Calculated properties

Calculations on an N atom (in a molecule with no bond to the surface; bonded to 2 C and Si; accepting an H bond from O) of intact adsorbed SiH3(NiPr2) on OH-terminated α-cristobalite SiO$_{2}$(101) bearing 4.9 single Si–OH groups per square nanometer (coverage = 0.61/nm2) with PBEsol ΔSCF on r2SCAN+rVV10 geometries (remark: its lab check passed, but had no case like this) yield an E$_{B}$(N 1s) (adsorbate-free surface E$_{vac}$ = 0, calibrated to one experimental line) of 404.27 eV.

Calculations on interstitial H at the Σ7 (321)[-111] symmetric tilt grain boundary in CsCl-type RuAl (areal solute density 1.0 atoms/nm²) with GGA-PBEsol (remark: not checked against measurements) yield a ΔE$_{seg}$, most stable site, referenced to the like site in bulk RuAl (negative for binding) of -0.42 eV.

With r2SCAN+rVV10, we obtain for the reaction Ru(tmm)(CO)3 → Ru(CO)3* + tmm* (Ru(tmm)(CO)3 = tricarbonyl(trimethylenemethane)ruthenium) on bare TiSi$_{2}$(001) in the C54 phase (1.57 nm² surface unit cell) (remark: not checked against measurements; the slab has a lower form) a reaction energy from the separated reactants to the adsorbed products of -4.21 eV.

With r2SCAN+rVV10, we obtain for orthorhombic Pca2₁ HfO$_{2}$ ((001) film at +2% in-plane biaxial strain, single-domain switching via the tetragonal structure) (remark: this method missed its lab check; the tetragonal structure is no minimum here, so the path may pass by others; real films switch at far lower fields) a theoretical intrinsic coercivity from the steepest slope of the polarization-reversal path, forward of 16.8 MV/cm and an intrinsic coercive field from the maximum slope of the switching path, backward of 17.2 MV/cm.